Computed values

K2PdTe (space group Cmcm, orthorhombic) by HSE06 → computed least direct gap 1.50 eV
ReRu2GaGe4 (space group P-4n2, tetragonal) by r2SCAN → net magnetic moment 0.00 μB per atom
Cs2CaTe2 (space group Cmc21) by r2SCAN+rVV10 → formation energy -1.45 eV per atom
PbHf3O8 (space group P-4m2, tetragonal) by G0W0 with spin-orbit coupling → computed band gap 3.46 eV
Mg2TiB6 (space group Pbam, orthorhombic), (311) facet by r2SCAN → work function 4.06 eV
BaPbV2O7 (space group P21/c), gap: G0W0 by the Bethe-Salpeter equation (on r2SCAN's bands, from G0W0's gap) → computed photon energy of the first bright exciton (counted from G0W0's gap) 4.07 eV
ReOs2GaGe4 (space group P-4n2) by r2SCAN → density 12.68 g/cm³, energy above competing phases 56 meV/atom, cohesive energy 5.26 eV/atom
MgTe8 (space group C2, monoclinic) by r2SCAN+rVV10 → density 5.85 g/cm³, energy above competing phases 68 meV/atom, cohesive energy 2.60 eV/atom
Al4GeO8 (space group C2/m) by r2SCAN → shear modulus 109 GPa, Young's modulus 276 GPa
Sc3TiB8 (space group P6/mmm, hexagonal) by r2SCAN → energy above competing phases 6 meV/atom, states at Fermi level 0.27 per eV per atom
rhombohedral BiAlO3 (space group R3c, rhombohedral) by r2SCAN → static dielectric constant 52.0 [measured: static permittivity 94.2 (rhombohedral, ceramic, 298 K)]
Mg2SnO4 (space group Cmmm, orthorhombic), (110) facet by r2SCAN → surface energy 0.76 J/m²
NaCu2AsS4 (space group Pmn21, orthorhombic) by HSE06 → computed least direct gap 1.89 eV
ordered ZnSiSb0.5As1.5 (space group C2, monoclinic) by derived from AMSET without the carriers' screening of phonons (r2SCAN's bands fitted to HSE06's, with spin-orbit coupling), and from the phonons' Boltzmann equation (r2SCAN) → peak figure of merit with holes at 600 K for the lattice scaled from 300 K 0.24
Rb2SnTe4 (space group P21/m, monoclinic) by DD-RSH-CAM with spin-orbit coupling → computed band gap 1.58 eV
ReTcAlB2 (space group Cmcm, orthorhombic), spin-orbit: if heavy by the Boltzmann equation for a metal (on r2SCAN's electron-phonon coupling, with PBEsol's spin-orbit correction) → phonon-limited resistivity at 300 K in r2SCAN, with any correction for spin-orbit coupling 50.40 μΩ cm, phonon-limited resistivity at 300 K along the best direction in r2SCAN, with any correction for spin-orbit coupling 35.58 μΩ cm, ratio of the highest to the lowest resistivity by direction in r2SCAN, with any correction for spin-orbit coupling 2.23, mean free path of electrons at 300 K in r2SCAN, with any correction for spin-orbit coupling 3.3 nm, Drude lifetime of the electrons at 300 K in r2SCAN, with any correction for spin-orbit coupling 6.1 fs, resistivity at 300 K of a square wire 8 nm wide in r2SCAN, with any correction for spin-orbit coupling 46.3 μΩ cm